Calculated properties

With HSE06, we obtain for InGa4AsBi4 (No. 160) a DOS within ~0.2 eV of E_F of 0.060 states/eV per atom.
Calculations on Li2KSb (No. 225) with HSE06 yield a calculated E_g of 2.05 eV.
Calculations on Co5IrTa2 (No. 38) with r2SCAN yield a volume of 12.3 Å^3/atom.
Calculations on CaIn2TiO6 (R3) (at 6 GPa) with r²SCAN+D3(BJ) yield an average ε_∞ of 4.512, a n_∞ (orientational average) of 2.124 and a birefringence Δn (n_e − n_o) of -0.084.